Simulation summary

| crystal | symmetry | method | result |
|---|---|---|---|
| Ni2Cu3Al | Cmmm, No. 65 | DFT-r2SCAN | shortest Ni–Al distance 2.47 Å; shortest Ni–Cu distance 2.47 Å; shortest Cu–Cu distance 2.50 Å |
| Ca7SCl12 | R-3, No. 148 | r2SCAN+rVV10 | shortest Ca–Cl distance 2.71 Å; shortest Ca–S distance 2.87 Å |
| La4SiSb | C2/c, No. 15 | DFT-r2SCAN | shortest La–Si distance 3.12 Å; shortest La–Sb distance 3.33 Å |
| Y2Cr3O12 (yttrium chromate(VI)) | Pba2, No. 32 | DFT-r2SCAN | shortest Cr–O distance 1.62 Å; shortest Y–O distance 2.23 Å |
| Ca2Lu2Sn2O | I4/mmm, No. 139 | DFT-r2SCAN | shortest Lu–O distance 2.30 Å; shortest Ca–O distance 2.82 Å; shortest Lu–Sn distance 3.15 Å |
| La2Mg6In3 | P-62m | DFT-r2SCAN | shortest Mg–In distance 2.83 Å; shortest La–In distance 3.52 Å |
| CaGeSi | C2/m | DFT-r2SCAN | shortest Si–Si distance 2.40 Å; shortest Ge–Si distance 2.48 Å; shortest Ca–Si distance 3.09 Å |
| Y6IrI10 | P-1 | r2SCAN+rVV10 | shortest Y–Ir distance 2.64 Å; shortest Y–I distance 3.01 Å |